DFT results

Task: estimate the r2SCAN+rVV10 result for rubidium sodium titanium sulfide (RbNaTiS3) (Cmcm, No. 63).
Answer: atomic volume 25.6 Å³/atom

Task: estimate the r2SCAN+rVV10 result for C7H5CuN4S (P2_1/c, No. 14).
Answer: atomic volume 10.9 Å³/atom